monoclinic hafnium(IV) oxide, substitutional calcium on the hafnium site complexed with substitutional sulfur on the oxygen site (Ca_{Hf}–S_{O}), charge 0, on the O site with 3 Hf at 2.04 to 2.14 Å, atom: Ca with 6 O at 2.15 to 2.38 Å and 1 S at 2.67 Å, part of the defect by PBEsol ΔSCF on r²SCAN geometries (remark: such values missed their lab check, which had only other elements) -> Ca 2p binding energy minus that of calcium substituting for hafnium in charge state -2 0.68 eV